formula  symmetry  case  lab value  theory  remark  result
CdTe  -  at p = 3 GPa  CdTe (F-43m) at ambient pressure: band gap = 1.44 eV (298 K)  DFT-HSE06  -  theoretical E_gap 1.75 eV
tetragonal Mo5Nb2V  I4/mmm  -  -  r²SCAN+SOC  -  theoretical E_gap 0.00 eV
tetragonal AgPt2Hf  I4/mmm  -  -  DFT-HSE06  -  bulk modulus 202 GPa
Mg3HgSe2Te2  R3m  -  -  DFT-HSE06  without LO-TO splitting  highest-frequency Γ mode without LO–TO splitting 306 cm⁻¹